crystal, system, method, remark, shift of the electron barrier (positive if the effective work function rises) [eV]
interstitial N in a stack of orthorhombic Hf0.5Zr0.5O2 between TiN(111) electrodes, "1.4 Å from the electrode's outer plane at interface 1, 6.3×10¹³ per cm²", DFT (PBEsol), one site in one model; the oxide holds a little charge at the Fermi level; only its sign was checked against measurements, -0.01
O on N's site in a stack of monoclinic HfO2(010) between TiN(001) electrodes with 3.7 more O per nm², "in the electrode's outer plane at interface 1, at a site bonded to 5 Ti, 9.4×10¹³ per cm²", LAK, one site in one model; only its sign was checked against measurements, -0.02
interstitial hydrogen in an amorphous HfO2 stack between TaN(001) electrodes, "2.1 Å from the electrode's outer plane at interface 1, 8.0×10¹³ per cm²", r2SCAN meta-GGA, one site in one model; another form of the defect shifts it differently; only its sign was checked against measurements, 0.11
interstitial N in a stack of amorphous Al2O3 between Mo(110) electrodes with 6.2 more O per nm², "1.3 Å from the electrode's outer plane at interface 1, 8.9×10¹³ per cm²", LAK, one site in one model; the defect moves or rebonds away from this site; only its sign was checked against measurements, 0.38
interstitial O in a stack of monoclinic HfO2(010) between W(110) electrodes, "2.5 Å inside the electrode from interface 1, 9.4×10¹³ per cm²", LAK, one site in one model; only its sign was checked against measurements, 0.06
interstitial H in a stack of monoclinic HfO2(010) between Mo(110) electrodes, "3.2 Å inside the electrode from interface 1, 9.4×10¹³ per cm²", r2SCAN meta-GGA, one site in one model; only its sign was checked against measurements, -0.03
"N-for-O substitution in a metal-insulator-metal structure (W(001) electrodes, orthorhombic Hf0.5Zr0.5O2)", "1.8 Å from the electrode's outer plane at interface 2, at a site bonded to 1 W + 2 Zr, 7.5×10¹³ per cm²", DFT (PBEsol), one site in one model; the oxide holds a little charge at the Fermi level; only its sign was checked against measurements, -0.04
an O vacancy in a stack of amorphous SiO2 between Ru(0001) electrodes with 1.1 more O per nm², "2.0 Å from the electrode's outer plane at interface 1, at a site bonded to 1 Ru + 1 Si, 10.5×10¹³ per cm²", DFT (PBEsol), one site in one model; only its sign was checked against measurements, 0.11
a Ti vacancy in a stack of amorphous HfO2 and amorphous SiO2 between TiN(001) electrodes with 1.7 more O per nm², "in the electrode's outer plane at interface 1 (with the amorphous HfO2), at a site bonded to 5 N + 1 O, 8.6×10¹³ per cm²", HSE06 hybrid DFT, one site in one model; only its sign was checked against measurements, 0.30
Mo on Si's site in a stack of amorphous SiO2 between Mo(110) electrodes with 1.8 more O per nm², "2.4 Å from the electrode's outer plane at interface 1, at a site bonded to 4 O, 8.9×10¹³ per cm²", r2SCAN meta-GGA, one site in one model; includes another atom's leaving its site; includes a wider rearrangement of the stack; only its sign was checked against measurements, 0.28
H-for-O substitution in the W(110)/a-Al2O3/W(110) stack (excess O: 6.2 nm⁻²), "1.5 Å from the electrode's outer plane at interface 1, at a site bonded to 1 Al + 3 W, 8.8×10¹³ per cm²", DFT (PBEsol), one site in one model; the defect moves or rebonds away from this site; another form of the defect shifts it differently; only its sign was checked against measurements, 0.18
substitutional Si at the Hf site in amorphous HfO2 between two Pt(111) electrodes, "3.2 Å from the electrode's outer plane at interface 1, in the amorphous HfO2, at a site bonded to 6 O, 9.9×10¹³ per cm²", HSE06 hybrid DFT, one site in one model; another form of the defect shifts it differently; run without spin; only its sign was checked against measurements, 0.52